At the DFT (PBEsol) level, a 2D slab of STa3Te5 (remark: doubtful: the cell and its end members may not have kept one structure) shows a ΔE_mix vs. isostructural 2D TaS2 and 2D TaTe2 of 8.339 meV atom⁻¹.